* AgAuHf [#107], neutral interstitial carbon atom, relative to the pure elements, supercell of 27 atoms: r2SCAN meta-GGA defect formation energy 1.95 eV
* Ti5Pd3 [P4/mmm], neutral Pd vacancy (site 2 of 2), 32-atom cell, Ti-rich: r2SCAN+SOC defect formation energy 1.29 eV
* Pd2BaPSb [#139], neutral vacancy on the palladium sublattice (next to 4 Sb), relative to the pure elements, supercell of 30 atoms: r2SCAN+SOC (remark: doubtful: it includes the strain energy of another functional's geometry) defect formation energy 1.04 eV
* Zn2Hg3CdTe6 [#6], neutral vacancy on the mercury sublattice (site 2 of 3), relative to the pure elements, supercell of 24 atoms: vdW-DF-cx (remark: doubtful: it includes the strain energy of another functional's geometry) defect formation energy 1.47 eV
* InRh8Ca3 [#8], neutral calcium on the rhodium site (site 4 of 4), relative to the pure elements, supercell of 36 atoms: HSE06 hybrid DFT (remark: doubtful: it includes the strain energy of another functional's geometry) defect formation energy 1.12 eV
* Mn2MgCl6 [#12], neutral vacancy on the chlorine sublattice (next to 3 Mn), relative to the pure elements, supercell of 36 atoms: optB88-vdW (remark: not the ground state; doubtful: it includes the strain energy of another functional's geometry) defect formation energy 3.90 eV
* AlAu4Ba2Ge3 [#115], neutral barium self-interstitial, relative to the pure elements, supercell of 30 atoms: HSE06 hybrid DFT (remark: doubtful: it includes the strain energy of another functional's geometry) defect formation energy 2.83 eV
* AlSbSe4 [C2/m], neutral Se interstitial, 36-atom cell, from the pure elements: DFT-LDA (remark: doubtful: it includes the strain energy of another functional's geometry) defect formation energy -0.46 eV
* Sn2MnSbO8 [#65], neutral vacancy on the tin sublattice, relative to the pure elements, supercell of 24 atoms: BLYP (remark: doubtful: it includes the strain energy of another functional's geometry) defect formation energy 4.61 eV
* Zn2MgS2Te [#156], neutral vacancy on the magnesium sublattice, relative to the pure elements, supercell of 54 atoms: DFT (PBEsol) (remark: doubtful) defect formation energy 3.89 eV
* La5PSe4 [I4/mmm], neutral Se interstitial, 30-atom cell, from the pure elements: BEEF-vdW (remark: doubtful: it includes the strain energy of another functional's geometry) defect formation energy 0.89 eV
* VTi3HfN5 [#8], neutral interstitial oxygen atom, relative to the pure elements, supercell of 30 atoms: HSE06 hybrid DFT (remark: doubtful: it includes the strain energy of another functional's geometry) defect formation energy 1.20 eV